film of BaTiSi3O9(0001) [P-6c2] on TiO2(110) [P4_2/mnm] / r²SCAN+rVV10 / work of separation 2.31 J/m² / minimum distance across the interface d_min 1.65 angstrom / dipole potential step across the interface 0.252 eV
film of MoP(10-11) [P-6m2] on Cu2CdSiSe4(110) [Pmn2_1] / r²SCAN+rVV10 (remark: this method failed a lab check: work of separation) / work of separation 1.42 J/m²
film of In(101) [I4/mmm] on LiPd(0001) [P-6m2] / r²SCAN+rVV10 / work of separation 2.26 J/m² / minimum distance across the interface d_min 2.61 angstrom / Φ(In) − Φ(LiPd) -1.29 eV
film of LiH(100) [Fm-3m] on Ba2SnO4(001) [I4/mmm] / r²SCAN+rVV10 / work of separation 0.571 J/m² / minimum distance across the interface d_min 1.96 angstrom / dipole potential step across the interface 1.75 eV
film of Au(111) [Fm-3m] on Cs2ZrCl6(111) [Fm-3m] / r²SCAN+rVV10 (remark: this method failed a lab check: work of separation) / work of separation 0.373 J/m²
film of Ni3P(110) [I-4] on CsH(100) [Fm-3m] / r²SCAN+rVV10 (remark: this method failed a lab check: work of separation) / work of separation 0.988 J/m²
film of SnNb2O6(100) [C2/c] on Sr2Sn(100) [Pnma] / r²SCAN+rVV10 / work of separation 2.09 J/m² / minimum distance across the interface d_min 2.45 angstrom / dipole potential step across the interface 1.46 eV
Bi(0001)/CaF2(111) stack / r²SCAN+rVV10 (remark: this method failed a lab check: a work of adhesion's change between two substrates) / work of separation 0.200 J/m² / adhesion work (no more than twice the surface energy of the metal) 0.204 J/m² / contact angle θ 110 degrees